Compound	Space group	System	Method	Remark	Result
SiH2F2 adsorbed on Mo/Si-terminated tetragonal MoSi2(110)	-	-	rev-vdW-DF2	-	nearest-neighbour distance from adsorbate Si to surface Si 2.47 Å; closest Si(ads)–Mo(surf) contact 2.81 Å; closest H(ads)–Mo(surf) contact 1.82 Å; fluorine–silicon bond length in the adsorbate 1.62 Å; silicon–hydrogen bond length in the adsorbate 1.83 Å
the reaction RuCp2* + O* → Ru(cyclo[CCHCHCHCH])(Cp)* + OH* on Ru(0001)	-	-	r²SCAN+rVV10//rev-vdW-DF2	this method puts whole depositions too far uphill	Δ$_r$E for separately adsorbed species -1.76 eV
Nd-doped wurtzite GaN with Nd on 4.17% of cation sites	-	zero stress, single Ga$_{46}$Nd$_2$N$_{48}$ SQS, lowest-energy unconstrained switching path found, 48 f.u. reversed	DFT-LDA	not checked against measurements	ferroelectric switching barrier 110.4 meV per formula unit
gaseous SiF2(NiPr2)⁻	-	singlet, anion of: (diisopropylamido)difluorosilicon	ωB97X-D3(BJ)	-	net atomic charge of silicon in the Hirshfeld scheme -0.01 e; Hirshfeld charge q(F) per atom -0.30 e; Hirshfeld charge on the diisopropylamido ligand -0.40 e
zinc blende cadmium(II) sulfide	-	F$_\text{i}$	r²SCAN with HSE06 band edges	a lower state may be missing	charge-state transition level (+1/−1) referenced to the VBM 0.34 eV; charge-state transition level (+1/−1) under the CBM 1.76 eV
gas-phase dissociative electron attachment e⁻ + AlCl2(StBu) → AlCl(StBu) + Cl⁻	-	-	ωB97M-V//ωB97X-D3(BJ)	not checked against measurements	thermodynamic threshold (T = 0 K) 1.49 eV
β-Si3N4(0001) with 6.0 OH and 6.0 NH per nm²	-	reaction Mo(cht)(CO)3 → Mo(cht)(CO)2* + CO (Mo(cht)(CO)3 = tricarbonyl(cycloheptatriene)molybdenum), 1.50 nm² cell, gas at 10 Pa	transition-state theory on ωB97M-V//r²SCAN+rVV10	r2SCAN+rVV10 missed its lab check on sticking probabilities; a higher saddle may lie on the way; the slab has a lower form	Arrhenius activation energy for reaction from the adsorbed state (250 °C) 1.45 eV; log10 of the forward rate constant from the adsorbed state (s⁻¹) at 250 °C -1.4; lg(k$_{rev}$/s⁻¹), T = 250 °C 5.7; base-10 logarithm of the reactive sticking coefficient, 250 °C -12.3
amorphous Ga-Zn oxide (Ga:Zn = 2:1)	-	O atom (of a hydroxyl; neighbours Ga at 1.92 Å (which has 4 O), Zn at 2.01 Å (4 O), Zn at 2.18 Å (4 O); H at 0.985 Å; 0.98 Å from the defect) at interstitial H (charge +1; as a hydroxyl; nearest metals Ga at 2.4 Å, Zn at 2.5 Å, Ga at 2.7 Å, Ga at 2.8 Å and Zn at 2.8 Å)	r²SCAN ΔSCF	a learned potential made the glass; without the cell's charged background, about 0.2 eV higher per unit of positive charge	O 1s BE shift vs. mean O BE of the defect-free film 1.76 eV
V_O + N near the interface of a-Al$_2$O$_3$ on a-InGa$_3$Zn$_2$O$_8$	-	1.1 Å deep in a-InGa$_3$Zn$_2$O$_8$, measured from interface 1	HISS	one site in one model; a metastable level in HSE06; includes a wider rearrangement of the stack; the same calculation in HSE06 missed its lab check	thermodynamic transition level ε(+3/+2) relative to the valence band maximum of amorphous InGa$_3$Zn$_2$O$_8$ 2.34 eV; thermodynamic transition level ε(+1/0) relative to the valence band maximum of amorphous InGa$_3$Zn$_2$O$_8$ 2.81 eV
W-for-Ga substitution with extra F near the interface of a-SiO$_2$ capping a-InGaZnO$_4$ (model 2)	-	4.0 Å deep in a-InGaZnO$_4$, measured from interface 1	HSE06 hybrid DFT	one site in one model; includes a wider rearrangement of the stack; an unsure charge correction; not checked against measurements	reaction energy for defect passivation using F$_2$ molecules as source or sink of atoms, Fermi level at the middle of the amorphous InGaZnO$_4$ band gap (exothermic negative) -2.23 eV; passivation reaction energy at the midgap Fermi level of amorphous InGaZnO$_4$, HF consumed and 1/2 H$_2$ formed (negative if exothermic) 0.67 eV
Ir(111) slab with a p(2×2) array of O adatoms in threefold fcc positions (¼ monolayer)	-	surface Ir atom (bonded to 9 Ir, and to N of the adsorbate; 1.2 Å below the adsorbate-free surface's top heavy atom) beside adsorbed atomic N, adsorbate coverage of 0.98 per nm²	r²SCAN ΔSCF on r²SCAN+rVV10 geometries	-	Ir 4f7/2 XPS peak position on a Fermi-referenced binding-energy scale calibrated with one measured line 60.57 eV; Ir 4f7/2 chemical shift referenced to the substrate's own Ir 4f7/2 line -0.24 eV; Ir 4f7/2 core-level shift excluding final-state screening, relative to the same line of the substrate -0.33 eV; final-state component of the Ir 4f7/2 CLS (referenced to the substrate line) 0.09 eV
monoclinic ZrO2	P21/c	vacancy of Zr next to interstitial H, charge -3, C1 symmetry, local vibrational mode: the 2nd highest of 2, a bend or wag of H across its bond to O	RPBE at r²SCAN's lattice	the structure may be metastable in r2SCAN	wave number within the harmonic approximation 981 1/cm
gaseous HfF4(NMe3)	-	name: tetrafluoro(trimethylamine)hafnium	PBE0-D3(BJ)//ωB97X-D3(BJ)	not checked against measurements; the ion is at best metastable	vertical detachment energy of the anion 1.42 eV
amorphous InGaZnO4 (cooled at 3 K/ps)	-	In atom (bonded to 5 O; 2.82 Å from the defect) at an O vacancy (charge +2; the missing O was bonded to 2 In, 1 Ga and 1 Zn; nearest metals In at 2.0 Å, Zn at 2.1 Å, Ga at 2.3 Å, In at 2.8 Å and In at 2.8 Å)	r2SCAN meta-GGA	such values missed their lab check, which had only other elements; a learned potential made the glass; includes a lasting rearrangement of the glass	QCC C_Q for In-115 86 MHz; η$_Q$ 0.44
quartz (silicon dioxide)	P3$_2$21	Ge$_\text{Si}$-C$_\text{O}$, charge 0, spin 1, about C1 symmetry, nucleus: O with 1 Si at 1.60 Å and 1 Ge at 1.74 Å, 2.93 Å from the atom with the most spin	HSE06 hybrid DFT	-	¹⁷O isotropic hyperfine coupling constant -4.98 MHz; axial component of the ¹⁷O hyperfine tensor, (A∥ − A$_{iso}$)/2 -1.33 MHz; ¹⁷O nuclear quadrupole coupling e²Qq/h -6.16 MHz; quadrupolar asymmetry parameter η$_Q$ 0.43; net spin within the atom's Voronoi cell 0.016 electrons; integrated s spin density inside the atomic PAW sphere 0.001 electrons
interstitial H near the Si(001)/Al$_2$O$_3$ interface	-	0.2 Å into the Si from interface 2, the lower (001) face of Si against Al2O3, bonded to 1 O at charge +1, bonded to 1 Si at charge -1	HSE06 hybrid DFT	one site in one model; one charge is only metastable; not converged with the cell's size; its depth differs with its charge; this method missed its lab check; includes rebonding	E − E$_v$ of Si for the vertical 0 → +1 transition 0.09 eV; E(q = +1, geometry of q = 0) − E(q = +1, relaxed geometry) 1.07 eV; ΔQ between the relaxed geometries of charge states +1 and 0 13.0 amu^½ Å
monoclinic gallia	-	H$_\text{i}$-F$_\text{O}$, charge 0, at a 3-fold site of O, C1 symmetry, local vibrational mode: the 2nd highest of 3, mainly a stretch of Ga-H	r2SCAN meta-GGA	-	proportion of the vibrational mode's kinetic energy localised on the hydrogen of the defect 0.95
CH$_3$O* adlayer on HfSi(210) (Si termination, b < c < a)	-	surface cell area 1.07 nm²	optB88-vdW//rev-vdW-DF2	not checked against measurements	adlayer energy of formation normalized per adsorbate, 0.9 adsorbates per nm², reference gases CH$_4$, H$_2$O and H$_2$ -0.50 eV; adlayer energy of formation normalized per adsorbate, 1.9 adsorbates per nm², reference gases CH$_4$, H$_2$O and H$_2$ -0.52 eV; adlayer energy of formation normalized per adsorbate, 3.7 adsorbates per nm², reference gases CH$_4$, H$_2$O and H$_2$ -0.49 eV; adlayer energy of formation normalized per adsorbate, 5.6 adsorbates per nm², reference gases CH$_4$, H$_2$O and H$_2$ -0.33 eV; adlayer energy of formation normalized per adsorbate, 7.5 adsorbates per nm², reference gases CH$_4$, H$_2$O and H$_2$ -0.22 eV
isolated neutral Cd–I atom pair	-	CM-frame energies, classical scattering off the repulsive wall of the lowest electronic state found	scalar-relativistic ωB97M-V	not checked against measurements	momentum-transfer cross section at 100 eV 5.55 Å²; momentum-transfer cross section at 300 eV 3.63 Å²; momentum-transfer cross section at 1000 eV 2.07 Å²; momentum-transfer cross section at 3000 eV 1.11 Å²
zinc blende Si$_{0.5}$Ge$_{0.5}$	F-43m	Hf$_\text{Si}$, an ordered alloy, charge 0, atom: Si with 4 Ge at 2.39 to 2.41 Å, 4.0 Å from the defect	HSE06 ΔSCF on r²SCAN geometries	such values missed their lab check; one k-point can split like atoms by about 0.3 eV; the frozen core may make Si's shifts 10 to 20% too large	E$_B$(Si 2p) − E$_B$(Si 2p, perfect crystal) 0.03 eV
V_O + H near the interface of a-HfO$_2$ on a-InGaZn$_4$O$_7$	-	6.7 Å deep in a-InGaZn$_4$O$_7$, measured from interface 1	HSE06 hybrid DFT	one site in one model; not checked against measurements	energy released on binding a free H atom, with the defect in charge state +1 both before and after 3.54 eV
non-crystalline In$_2$O$_3$	-	O atom (neighbours In at 2.13 Å (which has 5 O), In at 2.15 Å (6 O), In at 2.23 Å (6 O), In at 2.35 Å (6 O)), non-defective cell, melt-quench realization 1, spectrum broadened by 1 eV, photon energies calibrated using the experimental ZnO peak	r²SCAN with a full core hole	not checked against measurements; a learned potential made the glass	O K-edge absorption cross section at the 1st of 2 peaks 0.98 Mb; cross section at the 2nd of 2 maxima in the O K-edge NEXAFS 0.90 Mb
H$_3$O⁺-assisted hydrolysis of SiF$_3$–OSi(OH)$_2$F (a cluster mimicking SiO$_2$) at the Si–O bond in water	-	3 additional explicit water molecules, 1 M etchant, associative mechanism	r²SCAN-D4/SMD//B3LYP-D4	this method missed its lab check; probably too high, as the hydronium must stay beside the bond	free energy of the Si–O bond-breaking transition state TS4 relative to the isolated reactants at 25 °C 62.3 kJ/mol; Gibbs free energy of the product complex relative to the separated reactants at 25 °C 44.7 kJ/mol
clean (110) surface of molybdenum	-	tricarbonyl(cycloheptatriene)molybdenum adsorbed on a full inhibitor layer of 3-hexyne (bound by hexyne → C6H9* + ½ H2; 3.3 per nm²), 1.54 nm² surface unit cell, gas-phase pressure of 10 Pa	transition-state theory on r²SCAN+rVV10	not checked against measurements; with estimated vibrations	log10(equilibrium coverage) of the molecularly adsorbed species at 250 °C, as a fraction of sites and with reactions neglected -8.2